Calculated properties

Calculations on magnesium oxide with SevenNet-l3i5 (machine-learned potential) yield a G_VRH of 99.47 GPa, an E_Hill of 239.4 GPa, an elastic stiffness coefficient c11 of 240.3 GPa, an elastic stiffness coefficient c12 of 81.47 GPa, an elastic stiffness coefficient c44 of 115.6 GPa and a Poisson's ratio ν_H in the Hill approximation of 0.203. Experimentally, MgO (Fm-3m) has a shear modulus of 130.8 GPa (periclase, single crystal, 298 K, Hill average from single-crystal moduli), a Young's modulus of 303.4 GPa (ceramic), a C11 of 286 GPa (single crystal, 293 K, ultrasonic), a C12 of 95.3 GPa (periclase, single crystal, 298 K), a C44 of 148 GPa (single crystal, 293 K, ultrasonic) and a Poisson's ratio of 0.18 (cubic).
With Stillinger-Weber (force field), we obtain for cadmium selenide (#216) (in the CdS lattice) a G_VRH of 34.78 GPa, an E_Hill of 89.85 GPa, an elastic stiffness coefficient c11 of 110.0 GPa, an elastic stiffness coefficient c12 of 52.91 GPa, an elastic stiffness coefficient c44 of 39.69 GPa and a Poisson's ratio ν_H in the Hill approximation of 0.292. Measurements on CdSe (F-43m) find a Young's modulus of 53 GPa (film, on GaSb (211)B substrate, nanoindentation). Measurements on unstrained CdSe (P63mc) find a shear modulus of 15.3 GPa and a Poisson's ratio of 0.37.